DFT results

formula; symmetry; theory; volume per atom [Å³/atom]
CrTiTe₄; C2/m; r²SCAN; 27.9
Li₃Nb₄O₁₂; P1; r²SCAN; 11.3
Sc₂InO; Cmcm; r²SCAN; 17.5
CuInAl₄S₈; F4̄3m; r²SCAN; 18.4
Ta₂Mo; P4/nmm; r²SCAN; 17.1
Li4CaGa2; P42/mnm; r²SCAN; 19.7
CrO(PO₄); Pnma; r2SCAN+rVV10; 11.5
Ag₂HgSnTeSe₃; Cm; r2SCANh; 29.4